r2SCAN gives Ti4Sn2CN (P-3m1) a DOS at EF of 0.58 per eV per atom.
r2SCAN predicts that Sr2TaO4 (I4/mmm) has a K0 of 145 GPa.
r2SCAN+U shifted to the HSE06 gap predicts that MgCoFe4O8 (R3m) has a refractive index extrapolated to infinite wavelength of 2.17, an electronic dielectric constant of 4.70, an index of refraction at 589 nm of 2.28, a long-wavelength refractive-index anisotropy of 0.044, a birefringence Δn at 589 nm of 0.054 and an absorption threshold for vertical transitions at α = 1 μm⁻¹ of 2.95 eV.
r2SCAN+rVV10 predicts that Rb2ReOCl5 (I4mm) has a splitting of the top two valence bands of 1.72 eV.
r2SCAN gives Ba3AlSn2 (Pnma) an electric field gradient Vzz at Al of 0.62 ×10²¹ V/m², a η of the EFG at Al of 0.53, an Al NQCC (absolute value) of 2.21 MHz and a max. NQR freq. (Al) of 0.632 MHz.
HSE06 gives Y3IrO7 (P21/m) a max. abs. magnetic moment per Ir atom (within atomic spheres) of 0.89 μ_B and a max. abs. magnetic moment per O atom (within atomic spheres) of 0.19 μ_B.
r2SCAN predicts that TmAl3 (Pm-3m) has a Re εr at 633 nm wavelength of 6.5 and an ε″(633 nm) of 35.
r2SCAN predicts that Y2Co5Cu5 (Pmmm) has a formation energy per atom of -0.09 eV/atom.
r2SCAN predicts that Ca2Cu3ZnAs4 (P-4m2) has a perceptual lightness L* of 71, a redness (a*) of -3, a colour coordinate b* of -3 and a chroma (C*ab) of 4.
r2SCAN+U predicts that SrCoF5 (C2/c) has a shear modulus of 23.4 GPa, a Young modulus of 62.5 GPa, a Poisson's ratio of 0.34, a mass density of 3.63 g cm⁻³, a bulk modulus under hydrostatic loading of 62.6 GPa and a universal anisotropy index A^U of 6.9.
r2SCAN gives Nd2Co3Ge5 (Ibam) a Ge 4p orbital occupancy per atom of 2.8 and a centre of gravity of the occupied Ge 4p states with respect to the Fermi energy of -3.33 eV.
r2SCAN gives K2ZrAs2O6 (P-3m1) a K 3p orbital occupancy per atom of 6.0, a normalized first moment of the occupied K 3p projected density of states about the VBM of -12.22 eV, a Zr 4d orbital occupancy per atom of 1.8, a normalized first moment of the occupied Zr 4d projected density of states about the VBM of -3.69 eV, an As 4s orbital occupancy per atom of 1.2 and a normalized first moment of the occupied As 4s projected density of states about the VBM of -7.03 eV.
r2SCAN predicts that Sc3NiN (Cmcm) has a DOS at EF of 0.64 per eV per atom.
r2SCAN+U+rVV10 gives AgVBr4 (C2/c) a magnetic moment of 0.33 Bohr magnetons per atom.
r2SCAN gives HfNiB4 (Pbam) a plasma frequency of 3.02 eV, a square root of the mean-square Fermi velocity of 3.23 ×10⁵ m/s, a product of resistivity and mean free path of 19.2 ×10⁻¹⁶ Ω m², a lowest plasma frequency ωp of 2.68 eV, a Drude plasma energy (maximum over directions) of 3.48 eV and a ρλ product along the best axis of 15.2 ×10⁻¹⁶ Ω m².
r2SCAN predicts that Ba2Ag3In (Cm) has an interband ε2 at 3 eV of 6.5 and an interband ε2 at 5 eV of 4.5.
r2SCAN gives ZrNiRu2B (P4/mmm) a volume dependence of the magnetic moment, ∂ln m/∂ln V of 1.20 and a bulk modulus under hydrostatic loading of 232 GPa.
HSE06 gives MgCrV(PO4)2(OH)2 (P-1) a calculated direct band gap of 3.29 eV.
r2SCAN predicts that Fe2MnSb (Fm-3m) has a volume of 13.9 Å3/atom.
r2SCAN+rVV10 gives BiS2 (C2/m) an intralayer electron effective mass of 0.44 m0, an n-type DOS effective mass of 0.85 m0, a conduction band effective density of states Nc at room temperature of 2e+19 per cm³, a gap to the next-higher conduction band of 0.44 eV, an effective hole mass of 0.39 m0 and an in-plane hole effective mass m*h,∥ of 0.28 m0.
r2SCAN+rVV10 shifted to the HSE06 gap predicts that Rb4Y3UTe8 (R-3m) has a calculated absorption onset relative to the band gap of 0.02 eV, an absorption threshold for vertical transitions at α = 10 μm⁻¹ of 3.51 eV, a coefficient of direct absorption for 589 nm light of 2.3 per μm and an ideal solar cell efficiency η (thickness L = 0.5 μm, direct absorption) of 28.2 %.
r2SCAN+rVV10 predicts that C4H13N3NiO6V2 (P-1) has an elastic stiffness constant C45 of -2.1 GPa, an elastic stiffness constant C46 of 1.0 GPa and an elastic stiffness constant C56 of -2.4 GPa.
r2SCAN gives Zr2CuC (Cmcm) a K0 of 152 GPa.
r2SCAN gives RhPt2Zn (Cmmm) a K0 of 240 GPa.